Calculated properties

Crystal  System  Method  Remark  Radial force constant kr between Pd and each of its 4 nearest Si neighbours [eV/Å²]
zinc blende GeSi  point defect Pd_Ge, ordered model, neutral  PBEsol  rough, as its electronic state depends on the k-points; the force constants are rough  7.2